crystal; symmetry; method; formation energy [eV per atom]
La2MnNiGe4; Amm2, No. 38; r2SCAN meta-GGA; -0.70
Ba2MgAu4Ga3; P-4m2, No. 115; r2SCAN meta-GGA; -0.63
Sr6Ir5O15; R32; r2SCAN meta-GGA; -1.91
FeRh2Pt5; Fmmm; r2SCAN meta-GGA; -0.13